Within r2SCAN, amorphous TeO2 with one added Rh atom (total cell charge +1, mean over cells of the lowest-energy site) (remark: a learned potential made the glass) is found to have a Bader charge of Rh of 0.78 e and a net spin moment of 0.0 μB.